DFT results

slab model of the orthorhombic Pca21 HfO2 (011) surface (free-standing, 8 cation layers), polar axis along c, 1 NH3 adsorbed on each surface per 37 Å² cell | r2SCAN+rVV10 (remark: not checked against measurements) | parent-crystal ΔE vs. bulk monoclinic (P21/c): 44.8 meV per cation
isolated slab with 5 metal-atom layers built from bulk P42/nmc Hf0.5Zr0.5O2 in the (101) orientation, orientation given in the axes of a 3.6 × 3.6 × 5.2 Å cell, Hf planes alternating with Zr planes, 4 HF per surface, in-plane cell area 45 Å² | PBEsol on r2SCAN+rVV10 geometries (remark: not checked against measurements) | parent-crystal ΔE vs. bulk monoclinic (P21/c): 106.6 meV per cation
free-standing ZrO2 slab (parent phase: cubic Fm-3m, orientation: (111), cation layers: 5), both faces clean, not allowed to lower its symmetry | LDA on r2SCAN+rVV10 geometries (remark: not checked against measurements) | parent-crystal ΔE vs. bulk monoclinic (P21/c): 94.9 meV per cation